one Br guest atom on suspended monolayer graphene with a V2 vacancy in which the 4 rim carbons are replaced by O, in its as-landed position / r²SCAN+rVV10 / distance from the sheet's mid-plane: 2.72 Å / Bader charge of Br: -0.57 e / magnetic moment in the PAW sphere of Br: 0.00 μB / shortest distance from the guest Br to the sheet's C: 2.61 Å / largest displacement of an atom of the sheet: 0.14 Å / net spin moment: 0.00 μB